Computed values

revPBE run on CuRhCoMo (No. 119) (remark: doubtful: it includes the strain energy of another functional's geometry) finished: enthalpy of formation = 0.14 eV per atom
HSE06@PBE run on cubic SrF2 (Fm-3m) finished: computed direct gap Eg,dir = 9.174 eV